DFT results

Formula  Symmetry  Case  Functional  Remark  Result
trigonal BaCo<sub>2</sub>F<sub>6</sub>  No. 162  -  HSE06  -  lattice constant a 5.448 Å; lattice constant c 5.544 Å; density 4.301 g/cm³; mean distance to the nearest neighbour 2.115 Å; shortest distance between two atoms 2.053 Å
triclinic CdHgSeTe  No. 1  Cu<sub>Hg</sub> center (site 2 of 3), 1/9 substitution  PBEsol  -  calculated gap between filled and empty levels 0.000 eV
orthorhombic ZnSiO<sub>3</sub>  No. 62  -  HISS  -  calculated smallest direct gap 7.153 eV
orthorhombic Ca<sub>2</sub>MgTe<sub>3</sub>  No. 71  -  SevenNet-0 (machine-learned potential)  -  elastic Debye temperature 230.9 K
orthorhombic W<sub>3</sub>MoGeSi<sub>7</sub>  No. 44  Vac<sub>W</sub><sup>0</sup> center (next to 2 Ge and 8 Si), 36-atom supercell  PBEsol  -  density of states within about 0.4 eV of the Fermi level 0.140 states/eV per atom
tetragonal Nb<sub>3</sub>Pd<sub>2</sub> (101)  No. 139  d<sub>slab</sub> = 8.3 Å  r²SCAN  -  mean distance to the nearest neighbour 2.711 Å; distance between the film's outermost nuclei 7.710 Å; shortest distance between two atoms 2.599 Å
InGaAl2N4  Amm2  As_N center (next to 2 Al and 2 Ga), substituted fraction x = 1/32  PBEsol+D3(BJ)  doubtful: it includes the strain energy of another functional's geometry  substitution energy 2.43 eV
rhombohedral Bi2Te3  R-3m  Se substituting for Bi, 1 in 14  r2SCAN+rVV10  -  substitution energy 1.79 eV
hexagonal Li<sub>2</sub>ZnSi (0001)  No. 194  d<sub>slab</sub> = 12.2 Å  r2SCAN+D3(BJ)  -  density of states within about 0.2 eV of the Fermi level 0.084 states/eV per atom
tetragonal Fe<sub>6</sub>CoPt<sub>2</sub>Ni (110)  No. 99  d<sub>slab</sub> = 7.7 Å  HSE06  -  calculated band gap 0.00 eV
YCoRuGe2  I-4m2  (100) surface, 8.1 Å film  HSE06  -  calculated band gap 0.00 eV
hexagonal RuIr<sub>3</sub> (10-10)  No. 194  d<sub>slab</sub> = 9.4 Å  optB88-vdW  -  density of states within about 0.2 eV of the Fermi level 1.373 states/eV per atom